Calculated properties

[MACE-MPA-0 (machine-learned potential)] HfZrTi2O8 (space group Imm2), (010) surface, 10.1 Å film: surface energy = 0.67 J/m²
[PBEsol] tetragonal TaHfC2(110) (space group P4/mmm), 4.5 Å thick layer: surface energy = 2.06 J/m²
[revPBE] B1 lead sulfide(001), 5.9 Å thick layer (remark: doubtful: it includes the strain energy of another functional's geometry): surface energy = 0.02 J/m²
[BLYP] orthorhombic AuCoSi2(010) (space group Pmn2_1), 11.0 Å thick layer (remark: doubtful: it includes the strain energy of another functional's geometry): surface energy = 0.59 J/m²
[MACE-MPA-0 (machine-learned potential)] wurtzite GaP (space group P63mc), (11-20) surface, 11.6 Å film: surface energy = 0.67 J/m² [experiment: GaP (F-43m): surface energy 0.94 J/m² ((110) face, fracture energy, fracture experiments)]
[SevenNet-l3i5+D3(BJ) (machine-learned potential)] monoclinic NbLaBa2O6(010) (space group C2/m), 9.2 Å thick layer: surface energy = 1.28 J/m²
[revPBE] monoclinic TiGe2O6(001) (space group C2), 5.8 Å thick layer (remark: doubtful: it includes the strain energy of another functional's geometry): surface energy = 1.38 J/m²
[PBEsol] Nb2AsP (space group Imm2), (010) surface, 8.6 Å film (remark: doubtful: it includes the strain energy of another functional's geometry): surface energy = 2.78 J/m²
[PBEsol] tetragonal NbTiN2(001) (space group I4_1/amd), 6.4 Å thick layer: surface energy = 1.54 J/m²
[PET-MAD-S 1.6 (machine-learned potential)] θ-Al2Cu (space group I4/mcm), (101) surface, 9.4 Å film: surface energy = 1.26 J/m²
[SevenNet-0 (machine-learned potential)] orthorhombic Ta2ZrC3(010) (space group Immm), 6.8 Å thick layer: surface energy = 1.69 J/m²
[PBE] orthorhombic BiNaSSe(100) (space group Pmn2_1), 8.4 Å thick layer: surface energy = 0.23 J/m²